{"formula": "N dangling-bond defect (two Si back bonds) near the nitrogen-incorporated SiO2/Si(110) interface", "case": "0.2 Å into the Si from interface 2, Fermi level at the VBM of Si, against H2 molecules", "xc": "HISS", "remark": "one site in one model; the defect moves or rebonds away from this site; not checked against measurements", "formation energy from the H-passivated site (charge +1) [eV]": 0.54, "formation energy from the H-passivated site (charge 0) [eV]": 1.21}
{"formula": "Si(100)-2×1 with the dangling bond of every dimer atom saturated by one Cl", "case": "etch step (*Si)2(*SiCl)Si• + CH2F2(g) → (*Si)2(*SiCl)SiF + CH2F(g) (the dangling bond taking F from CH2F2), 1.18 nm² cell", "xc": "r2SCAN+rVV10", "remark": "its k-points omit Γ, so the gap may be too wide", "lowest unoccupied level of the slab (after the step, with any gaseous product gone, relative to vacuum) [eV]": -4.77}
{"formula": "clean (110) surface of tungsten", "case": "reaction Hacac → C5H7O2* + H* (by C-H scission; Hacac = acetylacetone (enol)), 1.13 nm² cell", "xc": "rev-vdW-DF2//r2SCAN+rVV10", "remark": "not checked against measurements", "reaction energy (from the separated reactants to the adsorbed products, with the surface annealed) [eV]": -3.20}
{"formula": "monoclinic ZrO2", "sg": "P21/c", "case": "Sn on Zr's site next to a vacancy of Zr, in the lowest form on its migration path", "xc": "DFT (PBEsol)", "remark": "a rival form or path lies close; not checked against measurements", "lowest principal value of the elastic dipole (positive if it expands the crystal) (charge -4, Fermi level at the valence band top) [eV]": 5.4, "middle principal value of the elastic dipole (positive if it expands the crystal) (charge -4, Fermi level at the valence band top) [eV]": 6.5, "highest principal value of the elastic dipole (positive if it expands the crystal) (charge -4, Fermi level at the valence band top) [eV]": 22.4}
{"formula": "CH3NH2/C54-TiSi2(131) (Si/Ti-terminated, axis convention a < b < c)", "xc": "optB88-vdW//rev-vdW-DF2", "remark": "the same calculation in rev-vdW-DF2 missed its lab check", "adsorption energy (negative if bound) [eV]": -1.66, "formation energy (against CH4(g), NH3(g) and H2(g)) [eV]": -0.63}
{"formula": "α-cristobalite SiO2(101) surface with 4.9 single silanol groups per nm²", "case": "Zr atom (bonded to 4 Cl, and to 2 O of the surface) of intact adsorbed ZrCl4, coverage 0.61 per nm²", "xc": "PBEsol ΔSCF on r2SCAN+rVV10 geometries", "remark": "not checked against measurements; less sure for a transition metal in a compound", "core-level Zr 3d5/2 binding-energy shift (relative to Zr bonded to 4 Cl in gaseous ZrCl4) [eV]": -1.26}
{"formula": "a-Al2O3 with a surface OH coverage of 7.2 per nm²", "case": "reaction O-H* + Mo(MeCp)(CO)2(NO) → O-Mo(CO)2(NO)* + MeCpH (Mo(MeCp)(CO)2(NO) = dicarbonyl(methylcyclopentadienyl)(nitrosyl)molybdenum), 1.11 nm² cell", "xc": "r2SCAN+rVV10", "remark": "this method missed its lab check on barriers; a higher saddle may lie on the way; crowded by its periodic images; one patch of a glass that a learned potential made; the slab has a lower form", "activation barrier (from the adsorbed state) [eV]": 1.28, "transition-state energy (relative to the separated reactants) [eV]": 0.18}
{"formula": "amorphous indium zinc oxide with an atomic In:Zn ratio of 5:1", "case": "O atom (neighbours Zn at 1.99 Å (which has 4 O), In at 2.15 Å (6 O), In at 2.20 Å (5 O), In at 2.31 Å (6 O); 2.74 Å from the defect) at an O vacancy holding two H (charge +1; as two H on metals; the missing O was bonded to 4 In and 1 Zn; nearest metals Zn at 1.9 Å, In at 2.4 Å, In at 2.6 Å, In at 2.8 Å and In at 2.8 Å)", "xc": "r2SCAN meta-GGA", "remark": "a learned potential made the glass; the structure isn't a minimum in HSE06; this form is never the stable one in HSE06", "net s spin on the atom (in its PAW sphere) [electrons]": 0.002, "net p spin on the atom (in its PAW sphere) [electrons]": 0.051}